Computed values

- Al5P4Sb (space group I-4): PET-MAD-S 1.6 (machine-learned potential) Hill shear modulus 42.66 GPa, Hill-averaged Young's modulus 106.6 GPa, elastic stiffness constant C<sub>11</sub> 118.6 GPa, elastic stiffness constant C<sub>12</sub> 41.97 GPa, elastic stiffness constant C<sub>13</sub> 51.92 GPa, elastic stiffness constant C<sub>33</sub> 109.3 GPa
- monoclinic La<sub>2</sub>Sr<sub>2</sub>O<sub>2</sub>S<sub>3</sub> (space group C2/m): MACE-MPA-0+D3(BJ) (machine-learned potential) Hill shear modulus 24.96 GPa, Hill-averaged Young's modulus 63.90 GPa, polycrystalline Poisson's ratio ν (Hill average) 0.280, longitudinal wave speed c<sub>L</sub> in a polycrystal 4.301 km/s, v<sub>t</sub> (polycrystal) 2.377 km/s, θ<sub>D</sub> from the mean sound velocity 272.3 K
- monoclinic Cu<sub>3</sub>TlO<sub>2</sub> (space group P2): MACE-MPA-0+D3(BJ) (machine-learned potential) Hill shear modulus 5.49 GPa, Hill-averaged Young's modulus 15.88 GPa, polycrystalline Poisson's ratio ν (Hill average) 0.445, longitudinal wave speed c<sub>L</sub> in a polycrystal 2.726 km/s, v<sub>t</sub> (polycrystal) 0.856 km/s, θ<sub>D</sub> from the mean sound velocity 115.7 K
- cubic VAlSr<sub>2</sub>O<sub>6</sub> (space group Fm-3m): PBEsol Hill shear modulus 119.6 GPa, Hill-averaged Young's modulus 295.5 GPa, elastic stiffness constant C<sub>11</sub> 314.2 GPa, elastic stiffness constant C<sub>12</sub> 122.3 GPa, elastic stiffness constant C<sub>44</sub> 138.5 GPa